Calculated properties

r²SCAN predicts that an O atom (neighbours In at 1.99 Å (which has 5 O), In at 2.06 Å (6 O), In at 2.11 Å (6 O)) in am-In₂O₃ (defect-free, melt-quenched sample 3) (remark: not checked against measurements; a learned potential made the glass) has an O 1s BE shift (initial state only) vs. mean O BE of the defect-free film of -0.57 eV. r²SCAN predicts that an O atom (bonded to 2 In and 1 Ga; 3.32 Å from the defect) at interstitial H (charge -1; as a hydroxyl; nearest metals Zn at 2.5 Å, In at 2.6 Å, In at 2.6 Å, Zn at 2.9 Å and Ga at 3.0 Å) in amorphous mixed oxide of indium, gallium and zinc in the atomic proportions 2:2:1 (remark: not checked against measurements; a learned potential made the glass; metals trap two of the electrons, and in HSE06 such forms are almost never as stable as charge +1; includes a lasting rearrangement of the glass; without the cell's charged background, about 0.2 eV higher per unit of positive charge; with the core hole its sign may differ) has an O 1s BE shift (initial state only) vs. mean O BE of the defect-free film of 0.44 eV and an initial-state O 1s core-level shift (CLS) from the same atom's binding energy in the pristine structure of 0.08 eV. r²SCAN predicts that an O atom (bonded to 1 In and 2 Ga; to 2 In and 1 Ga without the defect; 1.85 Å from the defect) at an O vacancy holding one H (charge +1; as H on metal; the missing O was bonded to 1 In and 2 Ga; nearest metals Ga at 1.5 Å, Ga at 2.0 Å, In at 2.5 Å, In at 3.2 Å and Ga at 3.6 Å) in InGaZnO₄ (amorphous, quench rate = 3 K/ps) (remark: not checked against measurements; a learned potential made the glass; includes a lasting rearrangement of the glass; without the cell's charged background, about 0.2 eV higher per unit of positive charge; with the core hole its sign may differ) has an O 1s BE shift (initial state only) vs. mean O BE of the defect-free film of 0.10 eV and an initial-state O 1s core-level shift (CLS) from the same atom's binding energy in the pristine structure of 0.54 eV. r²SCAN gives an O atom (bonded to 1 In, 1 Ga and 2 Zn; 2.52 Å from the defect) at an O vacancy holding one H (charge -1; as H on metal; the missing O was bonded to 2 In and 2 Zn; nearest metals Zn at 2.0 Å, In at 2.1 Å, In at 2.3 Å, Zn at 2.4 Å and Ga at 2.7 Å) in amorphous mixed oxide of indium, gallium and zinc in the atomic proportions 2:1:2 (remark: not checked against measurements; a learned potential made the glass; it may ionize in a larger cell; metals trap two of the electrons, and in HSE06 such forms are almost never as stable as charge +1; without the cell's charged background, about 0.2 eV higher per unit of positive charge; with the core hole its sign may differ) an O 1s BE shift (initial state only) vs. mean O BE of the defect-free film of 0.65 eV and an initial-state O 1s core-level shift (CLS) from the same atom's binding energy in the pristine structure of 0.29 eV.